{"compound": "gas-phase reaction HfEt4 + H2S → HfEt3(SH) + C2H6", "method": "r2SCAN-D4//PBE0-D3(BJ)", "remark": "not checked against measurements", "ΔH_298K for the reaction [kJ mol⁻¹]": -155.1}
{"compound": "VSi2", "space_group": "P6222", "system": "0.2 at.% excess Si", "method": "r2SCAN + dilute-defect thermodynamics", "remark": "this method missed its lab check on diffusion in compounds; a lower path may exist", "Q_eff (E_f + E_m) for diffusion via V interstitials, ⊥ c, 300 °C [eV]": 9.17}